Simulation summary

[r2SCAN+D4 with independent particles and HSE06's gap, where absorption reaches 1 per μm] C14H12O3N4 (P21), gap: HSE06, wavelength: 589, thickness: 500 (remark: by direct transitions alone, 0.13 eV above the indirect gap): photon energy at which absorption reaches 1 per μm = 2.63 eV
[r2SCAN with independent particles and G0W0's gap, where absorption reaches 1 per μm] lithium diphosphate (Li4P2O7) (P-1), gap: G0W0, wavelength: 150, thickness: 500 (remark: 0.76 eV above the gap): photon energy at which absorption reaches 1 per μm = 10.37 eV
[r2SCAN with independent particles and HSE06's gap, where absorption reaches 1 per μm] Y2TiWO8 (C2), gap: HSE06, wavelength: 589, thickness: 500 (remark: by direct transitions alone, 0.36 eV above the indirect gap): photon energy at which absorption reaches 1 per μm = 4.74 eV